1. tetragonal intermetallic Zr5Fe4Rh (No. 123): PBEsol incompressibility 170 GPa
2. orthorhombic ordered Hg0.25Zn0.75Se (No. 31): HISS+SOC incompressibility 65 GPa